Calculated properties

r²SCAN+D3(BJ) predicts that TaPCl [Cm] (-2% biaxial strain in the (001) plane) has a longest distance from Ta to its first shell of neighbours of 2.633 Å and a strain normal to the (001) plane of 2.581 %.